Computed values

Within HSE06, a niobium dopant on a hafnium site adjacent to a lanthanum dopant on a hafnium site (Nb(Hf)–La(Hf)) in monoclinic hafnium dioxide (P21/c, no. 14) (charge +2, spin 1, about C1 symmetry, nucleus: O with 2 Hf at 2.04 to 2.09 Å, 1 O at 2.09 Å and 1 La at 2.35 Å, 6.05 Å from the atom with the most spin) is found to have a p-projected spin magnetization within the atom's PAW sphere of 0.402 electrons.